Calculations on Na3AsO3S (R3c, No. 161) with HSE06 hybrid DFT yield a computed least direct gap of 4.75 eV and a computed band gap with spin-orbit coupling of 4.73 eV.